DFT results

Formula; Space group; Method; Remark; Highest Γ-point phonon frequency [cm^-1]
CaRuSn; P4/nmm; GGA-PBEsol; without LO-TO splitting; 224
Sc5AlN6; Cmmm; PET-OMAD-S (machine-learned potential); without LO-TO splitting; 648
Ag2GeTe3; Imm2; SevenNet-0 (machine-learned potential); without LO-TO splitting; 208
PtTa2S6; C2/m; rVV10; without LO-TO splitting; 379
In8GaBi2; Immm; PET-OMAD-S (machine-learned potential); without LO-TO splitting; 118
VRh2; Pnma; GGA-PBEsol; without LO-TO splitting; 261
Mg4IrRhGe2; P-6m2; GGA-PBEsol; without LO-TO splitting; 318
TiSiSb; P4/nmm; PET-OMAD-S (machine-learned potential); without LO-TO splitting; 331
SrCuRhSb2; P4/nmm; PET-OMAD-S (machine-learned potential); without LO-TO splitting; 214
AuInTe2; Pccm; PET-OMat-S+D3(BJ) (machine-learned potential); "doubtful: it relaxed to a cell whose proportions differ from the given one's by over 8%; without LO-TO splitting"; 190
MgMnSi; P4/nmm; MACE-MPA-0 (machine-learned potential); without LO-TO splitting; 303
SrY3In2; Pmc21; GGA-PBEsol; without LO-TO splitting; 177
Rb2OsCl4Br2; I4/mmm; SevenNet-l3i5 (machine-learned potential); without LO-TO splitting; 294
HfTiAsP; P-3m1; GGA-PBEsol; without LO-TO splitting; 410
Sr2Au3Ga6; P-62m; MACE-MPA-0 (machine-learned potential); without LO-TO splitting; 200
ZrCuGe; P4/nmm; GGA-PBEsol; without LO-TO splitting; 256